Computed values

formula; space group; system; method; remark; IP [eV]
monoclinic Mo3S9SeW2; No. 8; sheet, 2-layer-thick film; DFT (r2SCAN); doubtful; 5.38
monoclinic BaRb2Se4Sn2(010) surface; No. 12; 8.5 Å thick film; TASK; -; 3.80
Rb2ZnAsH; P21/m; (010) surface, 8.4 Å film; HSE12s; -; 2.64
monoclinic Cd2PbSeTe2(010) surface; No. 8; 6.8 Å thick film; DFT (r2SCAN); -; 5.21
trigonal Cl6LiRb2Ti(10-10) surface; No. 164; 18.1 Å thick film; HSE12s; -; 5.89
monoclinic Ga2InP3(100) surface; No. 5; 11.8 Å thick film; WC; -; 5.17
rhombohedral F6NiPd(11-20) surface; No. 148; 9.8 Å thick film; DFT-PBEsol; -; 8.19
rhombohedral F6FrRu(11-20) surface; No. 166; 8.1 Å thick film; DFT (r2SCAN); -; 8.26
Be2SnGeP4; I-4; (100) surface, 13.2 Å film; DFT-PBEsol; doubtful: the cells may differ in a second way, such as a distortion that only some of them made, so their differences needn't come from the stated change; 5.10
monoclinic BiS2Sc(010) surface; No. 15; 7.3 Å thick film; r²SCAN+SOC; -; 4.58
monoclinic SbScSe2Te; No. 8; sheet, 1L nanosheet; HSE06+D3(BJ); doubtful; 5.41
monoclinic CsF6LaRb2(010) surface; No. 12; 14.0 Å thick film; HSEsol; -; 8.28